Task: estimate the OFR2 result for N substituting for O (next to 2 As and 1 Ru) in RuAsO4 (I41md) (1 in 16).
Answer: density of states within about 0.4 eV of the Fermi level 0.384 states/eV per atom

Task: estimate the GAM result for Cu substituting for Pt (14-fold site) in Pt3NiAl4 (P4/mmm) (1 in 12).
Answer: density of states within about 0.4 eV of the Fermi level 0.362 states/eV per atom